DFT results

With r2SCAN meta-GGA, we obtain for AuGa3Nb2 [P63/mmc, hexagonal] a DOS at the Fermi level of 0.23 per eV per atom.